Computed values

Calculations on F segregated to the Σ17 (530)[001] symmetrical tilt grain boundary in body-centered cubic W (replacing W, 1.14 solute atoms per nm²) with DFT-r2SCAN yield a d_min(F-W) of 2.21 angstrom, a Bader charge on the fluorine solute of -0.81 e and an expansion normal to the boundary relative to the clean boundary of -0.08 angstrom.